Computed values

Ti at the Σ9 (111)/(-1-15)[1-10] asymmetric tilt grain boundary in fcc Cu, one solute atom per 1.00 nm² | DFT (r2SCAN) (remark: not checked against measurements) | free-surface segregation energy from a substitutional site in bulk Cu (negative if bound) (solute at its most stable site on either fracture surface) -0.15 eV
Si at the Cu(111)/TaN(0001) coincidence interface with Ta-terminated WC-type TaN, one impurity atom per 0.66 nm², near-coincidence match of 4:3 surface cells, in-plane rotation 30°, misfit accommodated by straining TaN -0.6% and -0.6% | DFT (r2SCAN) (remark: not checked against measurements; an idealized interface, with no sites tried inside the TaN; the host has moments that may be an artifact; the conductor would break within itself first) | free-surface segregation energy from a substitutional site in bulk Cu (negative if bound) (solute on the TaN fracture surface) -0.41 eV
Ag at the coincidence boundary between Cu (001) and TiN (001), one impurity atom per 0.83 nm², near-coincidence match of 13:9 surface cells, in-plane rotation 33.7°, misfit accommodated by straining TiN 1.5% and 1.5% | DFT (r2SCAN) (remark: not checked against measurements; an idealized interface, with no sites tried inside the TiN) | free-surface segregation energy from a substitutional site in bulk Cu (negative if bound) (solute on the Cu fracture surface) -0.97 eV
Cl at the Cu(111)‖3C-SiC(111) coincidence interface, SiC being Si-terminated, one impurity atom per 0.72 nm², near-coincidence match of 13:9 surface cells, in-plane rotation 13.9°, misfit accommodated by straining SiC -1.4% and -1.4% | DFT (r2SCAN) (remark: not checked against measurements; an idealized interface, with no sites tried inside the SiC; the conductor would break within itself first) | free-surface segregation energy from a substitutional site in bulk Cu (negative if bound) (solute on the Cu fracture surface) -3.81 eV
Cl at the coincidence interface between Cu(111) and bilayer graphene, 0.66 nm² per solute atom, 12:13 coincidence of surface unit cells, 16.1° in-plane rotation, strain in graphene of -1.5% and -1.5% | r2SCAN+rVV10 (remark: not checked against measurements; an idealized interface, with no sites tried inside the graphene) | free-surface segregation energy from a substitutional site in bulk Cu (negative if bound) (solute on the graphene fracture surface) -1.09 eV